Task: estimate the RPA@r2SCAN result for CrMoC2 (P-6m2, no. 187).
Answer: formation energy -0.04 eV/atom

Task: estimate the SOGGA11 result for Sr2RuPdZn (Imm2, no. 44).
Answer: formation energy -0.10 eV/atom

Q: What does rev-vdW-DF2 give for Sc4FeZnAlGa (R3m, no. 160) (remark: doubtful: it includes the strain energy of another functional's geometry)?
A: The formation energy is -0.43 eV/atom.

Task: estimate the r2SCAN result for zinc-blende InN.
Answer: formation energy -0.08 eV/atom
When InN (wurtzite, P63mc) is measured, the formation enthalpy is -4.6 kcal/mol (298 K).